Calculated properties

With r2SCAN+rVV10, we obtain for thortveitite-type Cd2As2O7 an electron DOS mass of 0.30 m0, a density of states effective mass of holes m_dh of 2.74 m0, a smallest splitting between the lowest and next conduction bands near the conduction band minimum of 4.31 eV, a smallest principal value of the conduction-band effective mass tensor of 0.30 m0, an electron effective mass in the heaviest direction of 0.32 m0 and an absolute CBM offset between spin channels of 0.00 eV. With r2SCAN+rVV10, we obtain for SrCaTbBiO6 (P21) an electron DOS mass of 0.68 m0, a density of states effective mass of holes m_dh of 13.44 m0, a smallest splitting between the lowest and next conduction bands near the conduction band minimum of 0.18 eV, a smallest principal value of the conduction-band effective mass tensor of 0.61 m0, an electron effective mass in the heaviest direction of 0.82 m0 and an absolute CBM offset between spin channels of 0.00 eV. With DFT-r2SCAN, we obtain for SrCu2GeS4 (No. 154) an electron DOS mass of 1.13 m0, a density of states effective mass of holes m_dh of 1.41 m0, a smallest splitting between the lowest and next conduction bands near the conduction band minimum of 0.32 eV, a smallest principal value of the conduction-band effective mass tensor of 0.66 m0, an electron effective mass in the heaviest direction of 0.66 m0 and an absolute CBM offset between spin channels of 0.00 eV. Calculations on Bi2GeO5 (No. 36) with r2SCAN+rVV10 yield an electron DOS mass of 0.53 m0, a density of states effective mass of holes m_dh of 3.33 m0, a smallest splitting between the lowest and next conduction bands near the conduction band minimum of 1.20 eV, a smallest principal value of the conduction-band effective mass tensor of 0.39 m0, an electron effective mass in the heaviest direction of 1.02 m0 and an absolute CBM offset between spin channels of 0.00 eV. With r2SCAN+rVV10, we obtain for Ca2VO3 (No. 164) an electron DOS mass of 3.84 m0, a density of states effective mass of holes m_dh of 24.38 m0, a smallest splitting between the lowest and next conduction bands near the conduction band minimum of 0.00 eV, a smallest principal value of the conduction-band effective mass tensor of 1.31 m0, an electron effective mass in the heaviest direction of 5.65 m0 and an absolute CBM offset between spin channels of 0.00 eV. Calculations on Mn4Ta2O9 (No. 165) with r2SCAN+U, without spin-orbit coupling, at 300 K yield an electron DOS mass of 1.10 m0 and a density of states effective mass of holes m_dh of 9.47 m0. Calculations on CuCdAlTe3 (Cm) with r2SCAN+rVV10 yield an electron DOS mass of 0.13 m0, a density of states effective mass of holes m_dh of 1.18 m0, a smallest splitting between the lowest and next conduction bands near the conduction band minimum of 0.90 eV, a smallest principal value of the conduction-band effective mass tensor of 0.12 m0, an electron effective mass in the heaviest direction of 0.18 m0 and an absolute CBM offset between spin channels of 0.00 eV. Calculations on LiLuS2 (No. 166) with r2SCAN+rVV10 yield an electron DOS mass of 1.15 m0, a density of states effective mass of holes m_dh of 2.40 m0, a smallest splitting between the lowest and next conduction bands near the conduction band minimum of 2.91 eV, a smallest principal value of the conduction-band effective mass tensor of 0.41 m0, an electron effective mass in the heaviest direction of 0.55 m0 and an absolute CBM offset between spin channels of 0.00 eV. Calculations on Nb2MoO8 (No. 1) with r2SCAN+rVV10 yield an electron DOS mass of 1.32 m0, a density of states effective mass of holes m_dh of 3.82 m0, a smallest splitting between the lowest and next conduction bands near the conduction band minimum of 0.23 eV, a smallest principal value of the conduction-band effective mass tensor of 0.89 m0, an electron effective mass in the heaviest direction of 2.47 m0 and an absolute CBM offset between spin channels of 0.00 eV. Calculations on ordered InTe0.5S2.5 (No. 1) with r2SCAN+rVV10, without spin-orbit coupling, at 300 K yield an electron DOS mass of 1.55 m0 and a density of states effective mass of holes m_dh of 7.18 m0. Calculations on hexagonal SrNiO3 (No. 194) with r2SCAN+U+rVV10, without spin-orbit coupling, at 300 K yield an electron DOS mass of 5.07 m0 and a density of states effective mass of holes m_dh of 1.91 m0. With r2SCAN, without spin-orbit coupling, at 300 K, we obtain for MgBeSi2P4 (No. 82) an electron DOS mass of 0.41 m0 and a density of states effective mass of holes m_dh of 1.95 m0. With r2SCAN+rVV10, we obtain for Sr2FeTaO6 (No. 12) an electron DOS mass of 6.04 m0, a density of states effective mass of holes m_dh of 3.45 m0, a smallest splitting between the lowest and next conduction bands near the conduction band minimum of 0.01 eV, a smallest principal value of the conduction-band effective mass tensor of 1.50 m0, an electron effective mass in the heaviest direction of 29.36 m0 and an absolute CBM offset between spin channels of 0.00 eV. With r2SCAN+rVV10, we obtain for cristobalite-type BAsO4 an electron DOS mass of 0.63 m0, a density of states effective mass of holes m_dh of 8.69 m0, a smallest splitting between the lowest and next conduction bands near the conduction band minimum of 2.93 eV, a smallest principal value of the conduction-band effective mass tensor of 0.60 m0, an electron effective mass in the heaviest direction of 0.68 m0 and an absolute CBM offset between spin channels of 0.00 eV. With DFT-r2SCAN, we obtain for CsPrS2 (R-3m) an electron DOS mass of 1.27 m0, a density of states effective mass of holes m_dh of 2.16 m0, a smallest splitting between the lowest and next conduction bands near the conduction band minimum of 2.24 eV, a smallest principal value of the conduction-band effective mass tensor of 0.49 m0, an electron effective mass in the heaviest direction of 0.64 m0 and an absolute CBM offset between spin channels of 0.00 eV. Calculations on In2(CN2)3 (No. 167) with DFT-r2SCAN yield an electron DOS mass of 0.93 m0, a density of states effective mass of holes m_dh of 7.18 m0, a smallest splitting between the lowest and next conduction bands near the conduction band minimum of 1.15 eV, a smallest principal value of the conduction-band effective mass tensor of 0.45 m0, an electron effective mass in the heaviest direction of 1.40 m0 and an absolute CBM offset between spin channels of 0.00 eV. Calculations on Ca2SnO4 (No. 55) with r2SCAN+rVV10 yield an electron DOS mass of 0.39 m0, a density of states effective mass of holes m_dh of 8.06 m0, a smallest splitting between the lowest and next conduction bands near the conduction band minimum of 1.34 eV, a smallest principal value of the conduction-band effective mass tensor of 0.33 m0, an electron effective mass in the heaviest direction of 0.46 m0 and an absolute CBM offset between spin channels of 0.00 eV. Calculations on TlCr3S5 (No. 12) with r2SCAN+rVV10 yield an electron DOS mass of 3.00 m0, a density of states effective mass of holes m_dh of 0.82 m0, a smallest splitting between the lowest and next conduction bands near the conduction band minimum of 0.09 eV, a smallest principal value of the conduction-band effective mass tensor of 1.39 m0, an electron effective mass in the heaviest direction of 5.67 m0 and an absolute CBM offset between spin channels of 0.03 eV. With DFT-r2SCAN, we obtain for TbAgSe2 (No. 109) an electron DOS mass of 0.23 m0, a density of states effective mass of holes m_dh of 1.69 m0, a smallest splitting between the lowest and next conduction bands near the conduction band minimum of 0.17 eV, a smallest principal value of the conduction-band effective mass tensor of 0.15 m0, an electron effective mass in the heaviest direction of 0.30 m0 and an absolute CBM offset between spin channels of 0.00 eV. Calculations on HfSnTe4 (No. 36) with DFT-r2SCAN yield an electron DOS mass of 0.94 m0, a density of states effective mass of holes m_dh of 0.62 m0, an average hole effective mass (r2SCAN) of 0.39 m0, a smallest splitting between the lowest and next conduction bands near the conduction band minimum of 0.00 eV, a smallest principal value of the conduction-band effective mass tensor of 0.34 m0 and an electron effective mass in the heaviest direction of 0.59 m0. With r2SCAN, without spin-orbit coupling, at 300 K, we obtain for WN2 (P6422) an electron DOS mass of 0.30 m0 and a density of states effective mass of holes m_dh of 1.95 m0. With r2SCAN+rVV10, we obtain for åkermanite (Ca2MgSi2O7) an electron DOS mass of 0.50 m0, a density of states effective mass of holes m_dh of 7.51 m0, a smallest splitting between the lowest and next conduction bands near the conduction band minimum of 1.43 eV, a smallest principal value of the conduction-band effective mass tensor of 0.49 m0, an electron effective mass in the heaviest direction of 0.55 m0 and an absolute CBM offset between spin channels of 0.00 eV. Calculations on In4Sb2Se9 (No. 11) with a calculation of effective masses (r2SCAN on HSE06+D3's structure, without spin-orbit coupling) yield an electron DOS mass of 0.54 m0, a density of states effective mass of holes m_dh of 1.77 m0, an average effective mass of holes of 1.01 m0, a smallest splitting between the lowest and next conduction bands near the conduction band minimum of 0.10 eV, a smallest principal value of the conduction-band effective mass tensor of 0.18 m0 and a r2SCAN electron effective mass along the heaviest direction of 0.81 m0. Calculations on In2TeS4 (No. 87) with r2SCAN+rVV10, without spin-orbit coupling, at 300 K yield an electron DOS mass of 0.79 m0 and a density of states effective mass of holes m_dh of 6.48 m0. Calculations on InGa3O6 (Cm) with DFT-r2SCAN yield an electron DOS mass of 0.25 m0, a density of states effective mass of holes m_dh of 7.09 m0, a smallest splitting between the lowest and next conduction bands near the conduction band minimum of 3.75 eV, a smallest principal value of the conduction-band effective mass tensor of 0.24 m0, an electron effective mass in the heaviest direction of 0.27 m0 and an absolute CBM offset between spin channels of 0.00 eV. With a calculation of effective masses (r2SCAN on HSE06's structure, without spin-orbit coupling), we obtain for Li13P4N10Br3 (No. 225) an electron DOS mass of 0.74 m0, a density of states effective mass of holes m_dh of 5.19 m0, an average effective mass of holes of 3.57 m0, a smallest splitting between the lowest and next conduction bands near the conduction band minimum of 1.09 eV, a smallest principal value of the conduction-band effective mass tensor of 0.77 m0 and an electron effective mass in the heaviest direction of 0.77 m0. Calculations on rock-salt BaO (Fm-3m) with a calculation of effective masses (r2SCAN on HSE06's structure, without spin-orbit coupling) yield an electron DOS mass of 1.18 m0, a density of states effective mass of holes m_dh of 3.76 m0, an average effective mass of holes of 1.03 m0, a smallest splitting between the lowest and next conduction bands near the conduction band minimum of 4.16 eV, a smallest principal value of the conduction-band effective mass tensor of 0.51 m0 and an electron effective mass in the heaviest direction of 0.51 m0. Experimentally, BaO (phase not stated) has an electron mass of 0.59 m_e (600 K, Hall mobility). Calculations on GaNbO3 (No. 12) with a calculation of effective masses (r2SCAN on HSE06's structure, without spin-orbit coupling) yield an electron DOS mass of 1.66 m0, a density of states effective mass of holes m_dh of 7.35 m0, an average effective mass of holes of 2.56 m0, a smallest splitting between the lowest and next conduction bands near the conduction band minimum of 0.20 eV, a smallest principal value of the conduction-band effective mass tensor of 0.79 m0 and an electron effective mass in the heaviest direction of 4.42 m0. Calculations on BaSeO3 (No. 11) with DFT-r2SCAN yield an electron DOS mass of 2.27 m0, a density of states effective mass of holes m_dh of 3.71 m0, a smallest splitting between the lowest and next conduction bands near the conduction band minimum of 0.30 eV, a smallest principal value of the conduction-band effective mass tensor of 1.06 m0, an electron effective mass in the heaviest direction of 2.46 m0 and an absolute CBM offset between spin channels of 0.00 eV. With a calculation of effective masses (r2SCAN on HSE06's structure, without spin-orbit coupling), we obtain for InNbO3 (No. 12) an electron DOS mass of 3.48 m0, a density of states effective mass of holes m_dh of 3.32 m0, an average effective mass of holes of 2.18 m0, a smallest splitting between the lowest and next conduction bands near the conduction band minimum of 0.02 eV, a smallest principal value of the conduction-band effective mass tensor of 1.17 m0 and an electron effective mass in the heaviest direction of 10.05 m0. Calculations on Mg4ZnO5 (I4/m) with DFT-r2SCAN yield an electron DOS mass of 0.35 m0, a density of states effective mass of holes m_dh of 9.68 m0, a smallest principal value of the conduction-band effective mass tensor of 0.36 m0, an electron effective mass in the heaviest direction of 0.36 m0, an absolute CBM offset between spin channels of 0.00 eV and a minimum energy spacing between the highest and second-highest valence bands near the band edge of 0.40 eV. With r2SCAN+rVV10, without spin-orbit coupling, at 300 K, we obtain for Sn2P2Se6 (No. 14) an electron DOS mass of 1.40 m0 and a density of states effective mass of holes m_dh of 1.72 m0.